Simulation summary

Crystal; Space group; Method; Theoretical minimum direct energy gap less the fundamental gap with the dielectric-dependent range-separated hybrid DD-RSH-CAM [eV]
open-framework Si (Si24); -; DD-RSH-CAM; 0.07
ordered CaSe0.5S0.5; P-6m2; DD-RSH-CAM with spin-orbit coupling; 0.35
MgPdTeO6; P42nm; DD-RSH-CAM with spin-orbit coupling; 0.00
La3Bi5O8I4Cl4; P4mm; DD-RSH-CAM with spin-orbit coupling; 0.25